tetragonal CoPd₃ (P4/mmm), +1% biaxial strain in the (001) plane
functional: CHGNet 0.3.0 (machine-learned potential)
strain energy: 0.708 meV/atom
⟨σ_∥⟩ (tension positive): 0.723 GPa

orthorhombic O₄PtRu (Cmmm), -2.4% biaxial strain in the (001) plane
functional: HSE06
strain energy: 18.50 meV/atom
⟨σ_∥⟩ (tension positive): -12.23 GPa

MgAl2SnO6 (R3), +1.5% biaxial strain in the (0001) plane
functional: MACE-MPA-0 (machine-learned potential)
strain energy: 5.853 meV/atom
⟨σ_∥⟩ (tension positive): 6.101 GPa

rhombohedral ordered Sn₀.₂₅Ge₀.₇₅S₀.₅Se₀.₅ (R3m), -0.5% biaxial strain in the (0001) plane
functional: LDA
strain energy: 0.350 meV/atom
⟨σ_∥⟩ (tension positive): -0.518 GPa